DFT results

Compound; Symmetry; Functional; Remark; Bulk modulus divided by modulus of rigidity; Longitudinal elastic wave velocity (vl) [km/s]; vt [km/s]; Average speed of sound [km/s]; θ_Debye [K]; κ_min [W/mK]
monoclinic Au3Ge4; #12; r²SCAN; metallic, and in good metals electrons carry most of the heat; 4.31; 3.40; 1.43; 1.62; 177; 0.47